Crystal & Functional & Remark & Shortest adatom–N bond length at the saddle point of the hop with the lowest activation energy [Å] & hTS of the easiest hop (zero at the clean surface's outermost atom) [Å] & QTAIM (Bader) charge at the saddle point of the lowest-barrier hop [e] & Absolute value of the Hirshfeld-projected spin moment on the adatom, easiest-hop TS [μ_B] \\
\hline
individual Ir atom on an uncovered GaN(10-10) substrate & r2SCAN+rVV10 & - & 1.88 & 1.59 & -0.12 & 0.90 \\
individual Rh atom on an uncovered TiN(100) substrate & r2SCAN+rVV10 & the program warned about an electronic state & 2.29 & 1.67 & -0.27 & 0.00 \\
isolated Cu adatom on clean β-Si3N4(0001) & r2SCAN+rVV10 & the surface is metastable, as it has a lower form & 1.89 & 0.73 & 0.38 & 0.27 \\